{"formula": "amorphous InGaZnO4 (cooled at 3 K/ps)", "case": "Ga atom (bonded to 5 O; 3.82 Å from the defect) at interstitial H (charge +1; as a hydroxyl; nearest metals Zn at 2.3 Å, In at 2.7 Å, In at 2.7 Å, In at 2.8 Å and Zn at 3.0 Å)", "xc": "r²SCAN", "remark": "such values missed their lab check; a learned potential made the glass", "NQCC C_Q for Ga-71 [MHz]": -15.4, "quadrupolar asymmetry": 0.30}